{"formula": "Pt2Hf2S3Se5", "case": "substitutional Te on the S site (site 1 of 3) in a sheet, 1 in 9", "xc": "r2SCAN+D3(BJ)-ATM", "theoretical widest gap near the Fermi level [eV]": 0.872, "theoretical gap between filled and empty levels [eV]": 0.872}
{"formula": "AlCoTi2", "sg": "R3m", "case": "(11-20) surface plane, 7.1 Å film", "xc": "GGA-PBEsol", "magnetic moment [μB per atom]": 0.1}
{"formula": "Mo3Nb2Ti", "sg": "P4/mmm", "case": "substitutional Hf on the Nb site, 1 in 8", "xc": "r2SCAN+rVV10", "density of states within about 0.4 eV of the Fermi level [states/eV per atom]": 1.074}
{"formula": "HfTi2Sb", "sg": "P21/m", "xc": "vdW-DF", "density of states within about 0.4 eV of the Fermi level [states/eV per atom]": 0.811}
{"formula": "SnTa4C2P", "case": "film, in (11-20) orientation,, about 8 Å thick (on the ordered crystal's own axes), with Al for the outermost Sn", "xc": "HSE", "density of states within about 0.2 eV of the Fermi level [states/eV per atom]": 0.453}
{"formula": "Cu2BaSi", "sg": "Pmmn", "case": "(100) surface plane, 4.2 Å film", "xc": "HSE", "remark": "doubtful: it includes the strain energy of another functional's geometry", "surface energy [J/m²]": 0.8}
{"formula": "Zn3CdSe3Te", "sg": "R3m", "case": "substitutional Ag on the Cd site, 1 in 4", "xc": "r2SCAN+D3(BJ)", "substitution energy [eV]": 1.7}
{"formula": "BeK2Rb2As2", "sg": "R-3m", "xc": "r2SCAN+D4+SOC", "remark": "doubtful", "hole mass (harmonic mean over directions) [m_e]": 1.919}
{"formula": "Al4CS4", "sg": "Cmc21", "xc": "HSE", "volume [Å³ per atom]": 20}
{"formula": "monoclinic AlNbO4", "sg": "C2/m", "case": "Sn substituting for Al, 1 in 6", "xc": "TM", "theoretical widest gap near the Fermi level [eV]": 3.470, "theoretical gap between filled and empty levels [eV]": 0.353}
{"formula": "AlRhRuSi", "sg": "F-43m", "xc": "r²SCAN", "volume [Å³ per atom]": 13}
{"formula": "Co3Y2Ge", "sg": "P63/mmc", "case": "neutral Co-on-Ge antisite, 36-atom cell, from the pure elements", "xc": "r2SCAN+rVV10", "remark": "doubtful: the cells may be in different spin or electronic states, so their differences needn't come from the stated change", "formation energy [eV]": -0.6}
{"formula": "Mg2Ba2AsPO", "sg": "Cmcm", "xc": "LDA", "remark": "doubtful: it includes the strain energy of another functional's geometry", "energy of mixing from Ba2Mg2As2O and Ba2Mg2P2O in the I4/mmm structure [meV/atom]": 3.047}
{"formula": "ZnGePAs", "sg": "Cc", "xc": "GGA-PBEsol", "elastic Debye temperature [K]": 367.3}
{"formula": "W7Ti", "sg": "P4/mmm", "case": "neutral Ti vacancy defect, 32-atom cell", "xc": "r²SCAN", "density of states within about 0.4 eV of the Fermi level [states/eV per atom]": 0.524}
{"formula": "La5YNi4Au4", "sg": "P-1", "xc": "MACE-MPA-0 (machine-learned potential)", "shear modulus (Hill average) [GPa]": 18.99, "Young's modulus (Hill average) [GPa]": 51.73, "highest zone-centre vibration of the computed cell [cm⁻¹]": 184.9, "energy of mixing from La3Ni2Au2 and Y3Ni2Au2 in the C2/m structure [meV/atom]": 7.446, "Poisson's ratio (Hill average)": 0.362, "longitudinal speed of sound in a polycrystal [km/s]": 3.134}
{"formula": "Sc4SbBi3", "sg": "P2/c", "case": "substitutional Pb on the Sc site (next to 5 Bi and 1 Sb), 6.25% Pb", "xc": "r²SCAN", "density of states within about 0.4 eV of the Fermi level [states/eV per atom]": 0.184}
{"formula": "Pd4AuSn", "sg": "C2/m", "case": "(110) surface, 14.2 Å film", "xc": "HSE", "remark": "doubtful: it includes the strain energy of another functional's geometry", "surface energy [J/m²]": 1.4}
{"formula": "PtCo2Te6", "sg": "P-31m", "case": "(11-20) surface plane, 13.4 Å film", "xc": "r²SCAN", "work function [eV]": 5.2}
{"formula": "GaPd2Sr2", "sg": "Immm", "case": "(100) surface plane, 8.6 Å film", "xc": "GGA-PBEsol", "work function [eV]": 2.8}
{"formula": "Zn4Ag2Ba3", "sg": "C2/m", "xc": "PET-OMAD-S (machine-learned potential)", "volume [Å³ per atom]": 28}
{"formula": "Ag2RbCs3PAs", "sg": "Pm", "xc": "Hartree-Fock", "remark": "doubtful: it includes the strain energy of another functional's geometry", "energy of mixing from Cs4Ag2PAs and Rb4Ag2PAs in the Amm2 structure [meV/atom]": 2.823}
{"formula": "AcOCl", "sg": "P4/nmm", "case": "(100) surface plane, 6.3 Å film", "xc": "HSE", "electron affinity [eV]": 1.3}
{"formula": "Mn2TiS4", "sg": "C2/m", "case": "(110) surface, 9.4 Å film", "xc": "HSE03", "remark": "doubtful", "work function [eV]": 5.2}
{"formula": "AgCuGa2Te2Se2", "sg": "C2", "xc": "B3LYP", "bulk modulus [GPa]": 44}
{"formula": "MnFeIrAl", "sg": "R3m", "case": "Co substituting for Fe, 1 in 8", "xc": "GGA-PBEsol", "remark": "doubtful", "lattice constant a [Å]": 4.116, "lattice constant c [Å]": 10.11, "mean distance from the doped site to its 8 nearest neighbours [Å]": 2.526, "change in volume per atom [%]": 0.176}
{"formula": "ordered Mg0.2Cd0.8O", "sg": "I4/m", "case": "(001) surface plane, 4.6 Å film", "xc": "HSE", "theoretical band gap [eV]": 1.7}
{"formula": "CdHg2Te3", "sg": "F222", "xc": "r²SCAN", "volume [Å³ per atom]": 28}
{"formula": "SbTeBr", "sg": "P3m1", "case": "isolated sheet, 2 layers", "xc": "rVV10", "remark": "doubtful", "electron affinity [eV]": 5.9}
{"formula": "NiCo2", "sg": "I41/amd", "xc": "PET-OMat-S (machine-learned potential)", "bulk modulus [GPa]": 179}
{"formula": "BiSnAu", "sg": "P3m1", "case": "(11-20) surface plane, 4.2 Å film", "xc": "HSE", "remark": "doubtful: it includes the strain energy of another functional's geometry", "surface energy [J/m²]": 0.5}
{"formula": "Zr8C3N2", "sg": "C2/m", "xc": "HSE", "density of states within about 0.4 eV of the Fermi level [states/eV per atom]": 0.309}